Computed values

formula & space group & case & theory & remark & result \\
\hline
reaction NbFCl₂(g) + e⁻ → NbFCl⁺(g) + Cl(g) + 2e⁻ & - & - & ωB97M-V//ωB97X-D3(BJ) & not checked against measurements & reaction threshold energy from thermochemistry at 0 K 12.41 eV \\
a free-standing (001) film of 3 cation layers cut from tetragonal (P42/nmc) ZrO2 & - & indexed on a 3.6 × 3.6 × 5.2 Å cell, bare & HSE06 on r2SCAN+rVV10 geometries & this method missed its lab check; the k-mesh can miss a band edge & ionisation energy I from bulk Ev (mean of top and bottom faces) 8.64 eV \\
2H-aluminium nitride & - & carbon incorporated on the nitrogen sublattice, charge state q = 0, spin S = 1/2 & r2SCAN & - & nearest-neighbor C–Al distance 1.92 Å; spring constant for stretching between carbon and the closest aluminum atom 12.1 eV/Å²; interatomic distance r(C–Al) to the 2nd through 3rd closest Al atoms 1.94 Å; C–Al stretching force constant for the 2nd to 3rd nearest Al atoms 9.5 eV/Å²; d(C–Al) for the 4th nearest Al atom 2.02 Å; bond-stretching force constant k between C and its 4th closest Al atom 4.8 eV/Å² \\
metal-insulator-metal structure with Ru(0001) electrodes and an amorphous HfO₂ dielectric & - & Hf atom (bonded to 6 O at 2.01 to 2.23 Å; 3.1 Å into the amorphous HfO2 from the electrode's outer plane) in a stack & r2SCAN ΔSCF & atoms' shifts narrowly missed their lab check; one small model of the interface; the stack has a lower, rebuilt form; the oxide's binding energies are probably too high & Fermi-referenced Hf 4f binding energy of the solid minus the vacuum-referenced value for HfF₄ gas -9.02 eV \\
β-Si3N4 & P63/m & C on N's site next to O on N's site, charge 0, on the N site with 3 Si at 1.73 to 1.74 Å and the N site with 3 Si at 1.73 Å, atom: Si with 1 C at 1.71 Å, 2 N at 1.73 Å and 1 O at 1.86 Å, 1.7 Å from the defect & r2SCAN ΔSCF & such values missed their lab check; the frozen core may make Si's shifts 10 to 20% too large & Si 2p core-level binding energy shift from the defect-free crystal -0.29 eV; Si 2p initial-state CLS vs. defect-free bulk -0.16 eV; final-state contribution to the Si 2p core-level shift relative to the perfect crystal -0.13 eV \\
a-In–Ga–Zn–O with cation ratio In:Ga:Zn = 2:2:1 & - & In atom (bonded to 5 O; 3.03 Å from the defect) at interstitial H (charge -1; as a hydroxyl; nearest metals Zn at 2.4 Å, Ga at 2.5 Å, In at 2.5 Å, In at 3.0 Å and Ga at 3.2 Å) & HSE06 on r2SCAN geometries & such values missed their lab check, which had only other elements; a learned potential made the glass; it may ionize in a larger cell; metals trap two of the electrons, and in HSE06 such forms are almost never as stable as charge +1; the sign means little, as η is near 1 & quadrupole coupling constant C_Q of ¹¹⁵In -122 MHz \\
S-substitutional Au in freestanding ML 1T-SnS₂ & - & - & rev-vdW-DF2 & depends on the cell's size; a carrier spreads over the cell; not checked against measurements & formation energy when neutral (from fcc Au and α-S) 1.90 eV \\
adsorbate-free Rh (111) facet & - & O atom (bonded to C and Si) of intact adsorbed Si(OEt)4, surface coverage 1.01 nm⁻² & r2SCAN+rVV10 & - & bonded O–C distance 1.43 Å; bonded O–Si distance 1.63 Å; perpendicular height above the outermost heavy atom of the adsorbate-free substrate 4.6 Å \\
neutral Si–Ge bond hydrolysis in Si(GeH₃)₂F–GeH₃ (SiGe cluster model) in water & - & 3 additional explicit water molecules, pure water, associative mechanism & ωB97M-V/SMD//B3LYP-D4 & this method missed its lab check & ΔEel(separated reactants → product complex) -102.5 kJ/mol \\
Rb–Lu pair (neutral atoms, isolated) & - & putative electronic ground state & scalar-relativistic r2SCAN & - & HOMO energy at 0.8 Å -3.86 eV; HOMO energy at 0.9 Å -4.09 eV; HOMO energy at 1 Å -3.94 eV; HOMO energy at 1.1 Å -3.69 eV; HOMO energy at 1.2 Å -3.96 eV; HOMO energy at 1.3 Å -3.19 eV \\
a 2-atom Cu cluster on Si0.5Ge0.5(100)-(2×1), with one H on each dimer atom & - & unreacted with the surface & r2SCAN+rVV10 & this method missed its lab check; an atom lies within the surface; rests on an intact structure that is metastable against reacting with the surface & energy of the heaped or upright form less the flat-lying form 0.37 eV \\
gaseous ZrH2⁻ & - & doublet, anion of: zirconium dihydride & ωB97X-D3(BJ) & - & harm. freq. (mode 1/3, ascending) 404 cm^-1; harm. freq. (mode 2/3, ascending) 1355 cm^-1; harm. freq. (mode 3/3, ascending) 1433 cm^-1 \\
bare (111) face of copper & - & pentanenitrile adsorbed, surface cell area 0.88 nm² & r2SCAN+rVV10 & - & shortest adsorbate–surface N–Cu distance (N of the adsorbate, Cu of the surface) 1.96 Å; total Bader charge of the adsorbed molecule -0.06 e \\
pristine Si(100) in the p(2×2) buckled-dimer reconstruction after an uptake of 3.4 F atoms nm⁻² & - & recoil ejection of F from the surface, 1.18 nm² slab at 0 K, outermost F launched along the outward normal, 1 bond to substrate Si & r2SCAN molecular dynamics & this method missed its lab check on differences between elements' cohesive energies; from the kinematics of one elastic head-on hit from behind, so not a sputtering threshold & kinematic minimum of the He ion energy for producing the threshold recoil 11.7 eV; kinematic minimum of the Ne ion energy for producing the threshold recoil 6.74 eV; kinematic minimum of the Ar ion energy for producing the threshold recoil 7.71 eV; kinematic minimum of the Kr ion energy for producing the threshold recoil 11.2 eV; kinematic minimum of the Xe ion energy for producing the threshold recoil 15.3 eV; lowest primary electron energy able to impart the threshold recoil 55.3 keV \\
a-Al₂O₃ with a surface OH coverage of 7.2 per nm² & - & reaction SiH3Cl → SiH3* + Cl*, 1.11 nm² supercell, gas pressure 10 Pa & transition-state theory on ωB97M-V//r2SCAN+rVV10 & r2SCAN+rVV10 missed its lab check on sticking probabilities; a lower path may exist; includes a surface proton's move; one patch of a glass that a learned potential made; the slab has a lower form; with estimated vibrations & log10 of the rate constant from the adsorbed state in s⁻¹ at 250 °C 0.0 \\
(N₂)_i in a-InGaO (In:Ga = 2:1) & - & site adjoining a void, optimized at q = 0 to molecular N₂, one N with no M–N bond, the other with a 2.35 Å bond to In, εF at the CBM, chemical potential from N₂ gas & HISS & a learned potential made the glass; not checked against measurements; without dispersion; one site in one model & ΔEf (charge 0) 1.22 eV \\
second transition state in the aqueous cleavage of the Si-C bond of Si(OH)3-CH2Cl (a cluster model of a low-k film, as made or after a plasma) by water & - & 3 further explicit waters, in pure water, associative path; at this point: Si-C breaks and 2 H transfers & ωB97M-V/SMD//B3LYP-D4 & - & Si-C Wiberg bond order (bond to the leaving group) 0.15; partial charge on the central Si from IAO population analysis 1.90 e; IAO atomic charge on the departing C atom -0.79 e \\
amorphous InGaZnO4 (cooled at 3 K/ps) & - & In atom (bonded to 5 O; 3.78 Å from the defect) at an O vacancy holding one H (charge -1; as H on metal; the missing O was bonded to 2 Ga and 1 Zn; nearest metals Zn at 1.4 Å, Ga at 1.4 Å, Ga at 2.0 Å, Zn at 3.4 Å and Zn at 3.7 Å) & r2SCAN & not checked against measurements; a learned potential made the glass; it may ionize in a larger cell; metals trap two of the electrons, and in HSE06 such forms are almost never as stable as charge +1; without the cell's charged background, about 0.2 eV higher per unit of positive charge; with the core hole its sign may differ & initial-state In 1s binding energy relative to the average for indium in the defect-free film -0.02 eV; initial-state chemical shift of the In 1s XPS binding energy from the same atom's defect-free value 0.10 eV \\
alpha-quartz SiO2 & P3221 & Hf on Si's site next to interstitial F, charge -1 & r2SCAN & - & average Bader charge of 2 O atoms 2.1 Å from the defect center -1.46 e; Bader atomic charge at a single O site (distance to defect centre: 2.4 Å) -1.46 e; Bader atomic charge at a single Si site (distance to defect centre: 2.8 Å) 3.21 e; Bader charge of one O atom 3.0 Å from the defect center (lower value of the 2 types at that distance) -1.62 e; Bader charge on a single O atom at 3.0 Å from the defect centre, the higher of 2 distinct values there -1.48 e; Bader atomic charge at a single Si site (distance to defect centre: 3.0 Å) 3.22 e \\
wz-GaN:Ca,Nb with 4.17% Ca and 2.08% Nb as percentages of all cation sites & - & single-domain, fully relaxed Ga₄₅Ca₂NbN₄₈ supercell, one special quasi-random structure & HSE06 & the same calculation in r2SCAN+rVV10 missed its lab check & d33 piezoelectric coefficient 3.3 pm/V; d31 piezoelectric coefficient -1.6 pm/V; d15 piezoelectric coefficient -3.1 pm/V; effective piezoelectric coefficient d33,f of a clamped film along c 2.36 pm/V \\
gas-phase reaction Sb(OtBu)3 → Sb(OH)(OtBu)2 + Me2C=CH2 & - & - & ωB97M(2)//PBE0-D3(BJ) & not checked against measurements & reaction enthalpy ΔHr at T = 298 K 63.2 kJ/mol \\
Si₃N₄ on polar-face Al₀.₂₅Ga₀.₇₅N & - & N atom (bonded to 3 Ga at 1.86 to 1.87 Å; 5.6 Å from the defect's centre; 0.8 Å into the Al0.25Ga0.75N from the interface at the N face (000-1) of Al0.25Ga0.75N) at an N vacancy (charge -1; 1.4 Å into the amorphous Si3N4 from the interface at the N face (000-1) of Al0.25Ga0.75N) in a stack & HSE06 ΔSCF & atoms' shifts narrowly missed their lab check; one small model of the interface; not converged with the cell's size & N 1s chemical shift relative to the same atom in the absence of the defect -0.40 eV \\
gaseous TaCl3(OiPr)⁻ & - & singlet, anion of: trichloro(isopropoxo)tantalum & ωB97X-D3(BJ) & - & Hirshfeld charge on Ta 0.21 e; Hirshfeld q_min(Cl) -0.33 e; maximum Hirshfeld atomic charge q_max(Cl) -0.31 e; Hirshfeld charge on the isopropoxide ligand -0.25 e \\
cubic diindium trioxide & - & carbon incorporated on the oxygen sublattice, q = +4, C displaced from the lattice site on relaxation, similar to a vacancy–interstitial complex & PBEsol & - & interatomic distance between C and the 5th nearest of the indium atoms neighboring it or its starting position 4.58 Å \\
Σ11 (113)[1-10] symmetric tilt grain boundary in rock-salt MgO & - & - & r2SCAN & not checked against measurements & separation work with plain, relaxed crystal surfaces as the final state 4.25 J m-2; ideal work of cleavage of the bulk crystal on the GB planes 6.98 J m-2 \\
non-crystalline SiO₂ with 1 mol of OH per 6 mol of Si (simulation cell Si₃₆O₇₅H₆) & - & reaction Si-O + HCl → Si-Cl + H-O of one molecule with one Si-O bond, site selected for a low-lying product state, Si–O distance 1.61 Å, first shell of 4 O for the attacked Si and 2 Si for the leaving O, Si–O–Si = 141° & rev-vdW-DF2 on r2SCAN+rVV10 geometries & barely checked against measurements; the glass is a bond-switching model; probably about 0.2 eV too low, to judge by coupled cluster on molecules & ETS (vs. free gas + empty glass) 1.09 eV; activation energy Ea from the lowest-energy pre-reaction state at the bond 1.21 eV \\
Al interstitial in a-SiBCN with 8% H & - & averaged over cells with only the lowest-energy site of each counted & HSE06 on r2SCAN geometries & not checked against measurements; the glass is a bond-switching model; the guest binds to a flaw of the glass in some cells; a charge between them is left out, as it didn't stay on the guest & transition level (3+/1+) above Ev 0.48 eV \\
gas-phase reaction Ta(NEt2)5 + H2O → Ta(NEt2)4(OH) + HNEt2 & - & - & PBE0-D3(BJ) & not checked against measurements & reaction enthalpy ΔHr at T = 298 K -56.5 kJ/mol; ΔS(298 K, 1 bar) for the reaction 58 J/(mol K) \\
perovskite SrTiO3 with 1 Y for Ti and 1 Nb for Ti in 8 formula units & - & lowest arrangement found, stress-free, space group P1 & PBEsol & not checked against measurements & lowest Γ-point optical phonon frequency (40-atom cell, no LO-TO splitting) 66 cm^-1; maximum zone-center optical frequency ω_max for the 40-atom cell excluding LO-TO splitting 822 cm^-1 \\
tetragonal vanadium trialuminide (VAl₃) & #139 & (110) surface plane, outer planes as cut: Al2/AlV/Al2/AlV at depths of 0.0/1.3/2.7/4.0 Å, axes: 3.8 × 3.8 × 8.3 Å & optB88-vdW//rev-vdW-DF2 & not checked against measurements & E_surf (at mid-range chemical potentials) 1.37 J m-2 \\
sp²-bonded amorphous BN & - & one NH3 molecule, at one cell's bottleneck, in a ring of 7 B and 7 N atoms, centred 1.29 Å from the nearest atom of the undisturbed glass, closest contact N to B 1.45 Å & r2SCAN+rVV10 & not checked against measurements; the glass is a bond-switching model; bonds of the glass change; for the intact gas, which may also react with the glass; a lower path may be missing & bottleneck energy of the easiest permeation path through the glass, relative to the permeant in vacuum 2.99 eV; diffusion barrier (highest point on the lowest-barrier path through the glass, relative to the lowest-energy site) 4.43 eV; ZPE correction to the permeation barrier 0.18 eV \\
the reaction H2O* + O* → 2 OH* on Ru(10-11) & - & - & r2SCAN+rVV10//rev-vdW-DF2 & the same calculation in rev-vdW-DF2 missed its lab check & transition-state energy relative to the separately adsorbed reactants 0.35 eV \\